Calculated properties

| crystal | space group | system | method | remark | E$_{seg}$ per Ta atom (bulk → relaxed cleavage surface, negative values weaken cohesion) [eV] | relative change in relaxed work of separation with respect to the pure crystal [%] |
|---|---|---|---|---|---|---|
| Co | P63/mmc | cleavage through a sheet of Ta on Co sites in the (0001) plane, 4.78 Ta per nm² or 1 per 4 primitive cells of the plane, neutral cell, cut between atomic planes 1.98 Å apart | DFT (PBEsol) | this method missed its lab check | -0.04 | -0.6 |